AlN (aluminum nitride), pair made of a missing N atom and a Hf atom occupying an Al lattice site (V(N)–Hf(Al)), charge -1, spin 1/2, about C1 symmetry, nucleus: Al with 3 N at 1.93 to 1.95 Å, 2.83 Å from the atom with the most spin by PBEsol on HSE06 geometries (remark: the isotropic part lacks core polarization) => ²⁷Al isotropic hyperfine coupling constant 226 MHz, ²⁷Al anisotropic hyperfine constant b (A∥ = a + 2b) 14.4 MHz